Calculated properties

clean Cu(100), surface Cu atom (bonded to 8 Cu, and to N of the adsorbate; 0.2 Å above the adsorbate-free surface's top heavy atom; one of 3 alike) beside reacted Sn(NMe2)4 (split into C6H18N3Sn (on Cu) and C2H6N (on Cu)), coverage 0.99 per nm² / RPBE ΔSCF on r2SCAN+rVV10 geometries (remark: its lab check passed, but had no case like this; other products may be lower) / Cu 2p3/2 binding energy (referenced to the Fermi level, calibrated to one measured line) 932.42 eV / copper 2p3/2 core-electron binding energy shift (ΔCEBE) from the same level in the substrate -0.39 eV